Calculated properties

Q: What does r2SCAN ΔSCF on r2SCAN+rVV10 geometries give for a surface O atom (bonded to Si, and to Zr of the adsorbate; 0.4 Å below the adsorbate-free surface's top heavy atom) beside the adsorbed product of the step O-Zr(NMe2)3* + H2O → O-Zr(NMe2)2(OH)* + HNMe2 (earlier: Zr(NMe2)4 binds at O-H and loses NMe2 as HNMe2) on α-cristobalite SiO2(101) surface with 4.9 single silanol groups per nm² (adsorbed at a surface density of 0.61 × 10¹⁴ per cm²) (remark: its lab check passed, but had no case like this; the product may have lower forms)?
A: The core-level O 1s binding energy (from the vacuum level of the adsorbate-free surface, calibrated to one measured line) is 536.82 eV, the core-level O 1s binding-energy shift (relative to the substrate's own line) is -1.15 eV, the initial-state part of the O 1s shift (relative to the substrate's own line) is -0.41 eV and the final-state (screening) part of the O 1s shift (relative to the substrate's own line) is -0.74 eV.